Computed values

Within r²SCAN, a chlorine interstitial (Cl<sub>i</sub>) in hexagonal lanthanum oxide (remark: this charge state isn't settled) is found to have a shortest Cl–O bond length, q = -1 of 2.67 Å. A chlorine interstitial (Cl<sub>i</sub>) in t-zirconia was studied in r²SCAN (remark: this charge state isn't settled), where its shortest Cl–O bond length, q = +5 equals 1.52 Å, its shortest Cl–O bond length, q = +3 equals 1.70 Å and its shortest Cl–Zr bond length, q = -1 equals 2.45 Å. A chlorine interstitial (Cl<sub>i</sub>) in magnesium aluminate spinel was studied in DD-RSH-CAM, where its shortest Cl–O bond length, q = +3 equals 1.51 Å and its shortest Cl–O bond length, q = +1 equals 1.58 Å. Within HSE, a chlorine interstitial (Cl<sub>i</sub>) in dysprosium oxide (Ia-3) is found to have a shortest Cl–O bond length, q = +1 of 1.81 Å. Within r²SCAN, a chlorine interstitial (Cl<sub>i</sub>) in cubic indium oxide is found to have a shortest Cl–O bond length, q = +3 of 1.75 Å, a shortest Cl–O bond length, q = +1 of 1.81 Å, a shortest Cl–O bond length, q = 0 of 2.29 Å and a shortest Cl–In bond length, q = -1 of 2.44 Å. Interstitial Cl in B-Nb2O5 (C2/c) was studied in DD-RSH-CAM, where its shortest Cl–O bond length, q = +5 equals 1.48 Å, its shortest Cl–O bond length, q = +1 equals 1.65 Å and its shortest Cl–Nb bond length, q = -1 equals 2.45 Å. Within DD-RSH-CAM, a chlorine interstitial (Cl<sub>i</sub>) in rutile tin dioxide is found to have a shortest Cl–O bond length, q = +3 of 1.58 Å, a shortest Cl–O bond length, q = +1 of 1.82 Å, a shortest Cl–O bond length, q = 0 of 2.16 Å and a shortest Cl–O bond length, q = -1 of 2.44 Å.